| Compound | Symmetry | System | Method | Remark | Result |
|---|---|---|---|---|---|
| N vacancy near the interface of Si3N4 on the polar faces of Al0.25Ga0.75N | - | 5.8 Å into the Al0.25Ga0.75N from interface 2, the N face, (000-1), of Al0.25Ga0.75N against Si3N4, total charge +2, reaction: H in the N vacancy → the vacancy + H on a nearby anion | HSE | one path at one site in one model; the products have a lower arrangement; not checked against measurements | barrier height for the reverse reaction 0.77 eV; total-energy change from initial to final state 1.46 eV |
| the gas-phase dissociative electron attachment e⁻ + Y(NH2)(NMe2)2 → Y(NH2)(NMe2)⁻ + NMe2 | - | - | CCSD(T)//ωB97X-D3(BJ) | not checked against measurements | Eth (thermochemical, 0 K) 2.72 eV |
| ordered Hf0.5Zr0.5O2 | Pc | (Al_{Zr} + Ti_{Hf}) complex, polar orthorhombic phase, Hf and Zr in alternate (001) planes, charge -2, spin 1/2, about C1 symmetry, nucleus: O with 1 Al at 1.91 Å, 1 Hf at 2.06 Å and 1 Zr at 2.18 Å, 2.79 Å from the atom with the most spin | DD-PBE0 on HSE06 geometries | - | isotropic hyperfine interaction with the oxygen-17 nucleus -3.04 MHz; A_dip(¹⁷O) (A∥ = A_iso + 2A_dip) -0.84 MHz; CQ(¹⁷O) -1.79 MHz; spin-up minus spin-down electron count in the atom's Voronoi cell 0.005 electrons |
| amorphous In-Ga oxide (In:Ga = 2:1) | - | O atom (bonded to 3 Ga; 2.92 Å from the defect) at an O vacancy holding one H (charge -1; as H on metal; the missing O was bonded to 2 In and 2 Ga; nearest metals In at 1.9 Å, Ga at 1.9 Å, Ga at 2.1 Å, In at 2.6 Å and Ga at 3.5 Å) | HSE06 on r2SCAN geometries | such values missed their lab check; a learned potential made the glass; metals trap two of the electrons, and in HSE06 such forms are almost never as stable as charge +1 | NQCC C_Q for ¹⁷O 7.24 MHz |
| Ga2O3 in the amorphous state | - | O atom (bonded to 3 Ga; 2.92 Å from the defect) at an O vacancy with one H 2.9 Å away (charge -1; as H on metal; the missing O was bonded to 3 Ga; the metals nearest to the vacant site are Ga at 1.3 Å, Ga at 1.6 Å, Ga at 2.6 Å, Ga at 3.5 Å and Ga at 3.5 Å) | r²SCAN | not checked against measurements; a learned potential made the glass; metals trap two of the electrons; without the cell's charged background, about 0.2 eV higher per unit of positive charge; with the core hole its sign may differ | initial-state O 1s binding energy relative to the average for oxygen in the defect-free film -0.24 eV; change in the atom's initial-state O 1s binding energy on introducing the defect -0.07 eV |
| the reaction 1/2 AlH3(N(CH3)3)(g) + 1/2 [Cu(Me-amd)]2(g) → Cu(s) + 1/2 AlH2(Me-amd)(g) + 1/2 HMe-amd(g) + 1/2 N(CH3)3(g) | - | HMe-amd: N,N'-dimethylacetamidine, Me-amd: N,N'-dimethylacetamidinate | CCSD(T) with measured sublimation enthalpies | - | ΔH_298K for the reaction -0.42 eV |
| bare α-quartz SiO2(0001), closed by siloxane bridges | - | one impact of a neutral 50 eV Ar atom, incident along the normal, on a line that passes 1.66 Å from O at the top and 1.59 Å from O 0.2 Å below the top, slab at 0 K, depths below the host's highest atom, negative above it | r2SCAN molecular dynamics | the total energy wasn't well conserved; one trajectory, not a mean | instantaneous slab kinetic energy (t = 28.4 fs) 8.55 eV; instantaneous slab kinetic energy (t = 33.5 fs) 6.62 eV; instantaneous slab kinetic energy (t = 44.2 fs) 8.82 eV; instantaneous slab kinetic energy (t = 51.6 fs) 19.07 eV; instantaneous slab kinetic energy (t = 177.1 fs) 12.37 eV; instantaneous slab kinetic energy (t = 382.2 fs) 7.65 eV |
| diamond (carbon) | - | W_{C} defect, charge -1, spin 1/2, about D2d symmetry, nucleus: C with 4 C at 1.50 to 1.56 Å, 2.58 Å from the atom with the most spin, mean of 4 alike | HSE | - | smallest-magnitude principal component of the carbon-13 HFC tensor 53.4 MHz; principal ¹³C hyperfine coupling constant of intermediate magnitude 53.5 MHz; largest-magnitude principal component of the carbon-13 HFC tensor 60.3 MHz; core spin-polarisation contribution to the ¹³C Fermi contact term -0.97 MHz |